Computed values

Li2PtAl [F-43m], (111) surface; r2SCAN; surface energy γ: 0.87 J/m²
spinel CdCr2S4 [Fd-3m], (100) surface; r2SCAN (remark: may be polar); surface energy γ: 0.93 J/m²
(11-20) CdAlSbS surface [R3m]; r2SCAN+rVV10; surface energy γ: 0.59 J/m²
CoRu3 [P-6m2], (10-11) surface; r2SCAN; surface energy γ: 2.88 J/m²
Ti2Si [I4/mcm], (321) surface; r2SCAN; surface energy γ: 2.52 J/m²
(112) tetragonal Fe<sub>3</sub>B surface [I-4]; r2SCAN; surface energy γ: 2.57 J/m²
(111) HfMnFe<sub>4</sub> surface [F-43m]; r2SCAN; surface energy γ: 2.28 J/m²
(01-15) CdGaSbS surface [R3m]; r2SCAN+rVV10 (remark: may be polar); surface energy γ: 0.77 J/m²
(100) MnIrO<sub>4</sub> surface [I4<sub>1</sub>md]; r2SCAN; surface energy γ: 1.42 J/m²
ScMgIn [P63/mmc], (10-12) surface; r2SCAN; surface energy γ: 1.14 J/m²
CdSnSb2 [I-42d], (114) surface; r2SCAN; surface energy γ: 0.52 J/m²
(110) K<sub>2</sub>HgSnS<sub>4</sub> surface [I-42m]; r2SCAN (remark: may be polar); surface energy γ: 0.84 J/m²
CoNb4S8 [P63/mmc], (0001) surface; r2SCAN+rVV10; surface energy γ: 0.66 J/m²
(20-1) KY<sub>5</sub>S<sub>8</sub> surface [C2/m]; r2SCAN; surface energy γ: 0.38 J/m²
(201) LaNi<sub>4</sub>Si surface [Cmmm], no spin; r2SCAN; surface energy γ: 1.70 J/m²
(011) MnSc<sub>2</sub>Se<sub>2</sub>S<sub>2</sub> surface [Imma]; r2SCAN; surface energy γ: 0.72 J/m²
(010) Tl<sub>4</sub>SiS<sub>4</sub> surface [Cc]; r2SCAN; surface energy γ: 0.16 J/m²
(211) antiperovskite Sr<sub>3</sub>BiN surface; r2SCAN; surface energy γ: 0.79 J/m²
LaIr3Ge2 [P6/mmm], (0001) surface; r2SCAN (remark: perhaps lowered by a distortion); surface energy γ: 1.58 J/m²
(01-18) ordered PbSe<sub>0.25</sub>S<sub>0.75</sub> surface [R-3m]; r2SCAN; surface energy γ: 0.24 J/m²
(011) MnCoSi<sub>2</sub> surface [P2<sub>1</sub>], no spin; PBEsol; surface energy γ: 2.60 J/m²
Nb3GaSi [Cmmm], (311) surface; r2SCAN; surface energy γ: 2.31 J/m²
(232) In<sub>5</sub>SnSb<sub>3</sub>Te surface [P1]; r2SCAN+rVV10; surface energy γ: 0.54 J/m²
(10-10) ZrCo<sub>6</sub>Ge<sub>6</sub> surface [P6/mmm], no spin; r2SCAN; surface energy γ: 1.81 J/m²